[PBEsol+DMFT] CoNi3Cu2 (P3m1), under uniaxial strain of +1.2% in the [11-20] direction: maximum PM-phase persistent d-shell moment = 1.031 Bohr magnetons, largest equal-time local magnetic moment of any d shell = 1.686 Bohr magnetons, quasiparticle mass enhancement 1/Z = 2.301